## Si: the Si(001) surface with 1 Al and 3 N added, structure d2ca65
r2SCAN results
relative energy (starting structure = 0): -1.07 eV